r2SCAN+rVV10 predicts that near-interfacial V_O in an amorphous Al2O3/In3GaZn2O8 bilayer, both layers amorphous (1.4 Å into the amorphous Al2O3 from interface 2, total charge 0, reaction: the O vacancy + H2 → 2 H on its cations) (remark: one path at one site in one model; the reactants have a lower arrangement; not checked against measurements) has an energy of the initial state relative to the neutral site alone and H2 in the gas of 0.64 eV. HSE gives O-vacancy defect near the interface of an amorphous SiO2 film on amorphous InGaZnO4 (model #2) (5.3 Å into the amorphous SiO2 from interface 2, total charge 0, reaction: Si-Si + H2 → Si-H + H-Si) (remark: one path at one site in one model; may include a change elsewhere in the stack; not checked against measurements) an energy of the initial state relative to the neutral site alone and H2 in the gas of -0.02 eV, an energy of the transition state relative to the neutral site alone and H2 in the gas of 1.59 eV and an energy of the final state relative to the neutral site alone and H2 in the gas of -1.90 eV. HISS gives regular Hf–O bond near the interface between amorphous Al2O3 and amorphous HfO2 on top of it (1.3 Å into the amorphous HfO2 from interface 1, total charge 0, reaction: Hf-O + H2 → Hf-H + H-O) (remark: one path at one site in one model; the bonds that change differ from those named; not checked against measurements) an energy of the initial state relative to the neutral site alone and H2 in the gas of 1.28 eV, an energy of the transition state relative to the neutral site alone and H2 in the gas of 1.44 eV and an energy of the final state relative to the neutral site alone and H2 in the gas of 0.46 eV. RPBE gives near-interfacial V_O in an amorphous HfO2/SiO2 bilayer, both layers amorphous (0.3 Å into the amorphous HfO2 from interface 1, total charge 0, reaction: the O vacancy + H2 → 2 H on its cations) (remark: one path at one site in one model; the H2 is bound to the site; the reactants have a lower arrangement; not checked against measurements) an energy of the initial state relative to the neutral site alone and H2 in the gas of 0.96 eV.